Computed values

Task: estimate the r²SCAN result for a Ga atom (bonded to 4 O; 3.41 Å from the defect) at interstitial H (charge -1; as H on metal; nearest metals In at 1.9 Å, Ga at 2.0 Å, Zn at 2.6 Å, Ga at 3.1 Å and Zn at 3.4 Å) in non-crystalline InGaZnO$_4$ (remark: not checked against measurements; a learned potential made the glass; usually not the lowest form at this charge; without the cell's charged background, about 0.2 eV higher per unit of positive charge; with the core hole its sign may differ).
Answer: initial-state Ga 1s binding-energy shift (relative to its element's mean in the defect-free film) 0.00 eV and initial-state Ga 1s binding-energy shift (relative to the same atom without the defect) 0.12 eV